When a (110) slab of Au₃Sn₂Sb (gold tin antimonide) (≈13-Å-thick layer with the outermost Sn substituted by Ge, indices in the ordered crystal's lattice basis) is calculated with HISS, the WF is 4.75 eV.